DFT results

We ran HSE on MgAg2SnTe4 (I-4) (-2.4% uniaxial strain along [100]) and found that its average volume per atom is 34 Å3/atom.

We ran GGA-PBEsol on CoIrGe2Si2 (R-3m, rhombohedral) and found that its lowest optical phonon frequency at Γ (imaginary shown as negative) is 87.92 1/cm.

When CuGaAl (F-43m) is calculated with GGA-PBEsol, the heat of formation is -0.2 eV per atom.

When LiLaAg2 (R-3m) is calculated with TPSS, the heat of formation is -0.2 eV per atom.

We ran GGA-PBEsol on intermetallic Zr2WIn (P4/mmm, tetragonal) and found that its θD^el is 282.7 K.

When ordered MoSn1.5Ge0.5 (Fmm2, orthorhombic) is calculated with HSEsol, the density of electronic states g(E) within roughly 0.2 eV on either side of the Fermi level is 0.243 states/eV per atom.

We ran SevenNet-0 (machine-learned potential) on RhAuAg4 (Pmmm) and found that its average volume per atom is 18 Å3/atom.

When intermetallic NbZn2Al (P4/mmm, tetragonal) is calculated with PBEsol+DMFT, the highest long-lived on-site d-electron moment in the paramagnetic (PM) phase is 0.081 Bohr magnetons, the instantaneous d-shell moment (maximum over sites) is 1.720 Bohr magnetons and the quasiparticle mass enhancement is 1.081.